Calculated properties

* W4SeTe7 in P3m1: LDA conduction-band effective mass 0.49 m_e
* Mg2SiTe4 in I-42m: WC conduction-band effective mass 0.70 m_e
* C₆Cl₄S₄ in P2₁/c, +2.4% uniaxial strain along [001], other dimensions held: vdW-DF-cx conduction-band effective mass 1.68 m_e
* CdPbTe₂ in P3m1: r2SCAN conduction-band effective mass 0.33 m_e